| compound | symmetry | case | theory | result |
|---|---|---|---|---|
| CaHf₄S₈ | R-3m | Zr substituting for Hf (site 1 of 2), substituted fraction x = 1/8 | r²SCAN | substitutional energy -0.2 eV |
| TiMo₂Pt | P4₂/mmc | - | mBEEF | DOS within ~0.4 eV of EF 1.078 states/eV per atom |